Calculated properties

Task: estimate the PBEsol ΔSCF on r²SCAN+rVV10 geometries result for a surface Rh atom (bonded to 2 H and 9 Rh; level with the adsorbate-free surface's top heavy atom) beside reacted H2 (split into 2 × H (on Rh)) on bare Rh(111) (coverage 1.01 per nm²) (remark: other products may be lower).
Answer: core-level Rh 3d5/2 binding energy (from the Fermi level, calibrated to one measured line) 306.82 eV and core-level Rh 3d5/2 binding-energy shift (relative to the substrate's own line) -0.40 eV